Crystal  Symmetry  Case  Functional  Formation energy [eV]
In6AlP5Sb2  R3m  neutral missing Sb atom (next to 1 Al and 3 In), 42-atom simulation cell, with respect to the elemental phases  MACE-MPA-0 (machine-learned potential)  0.98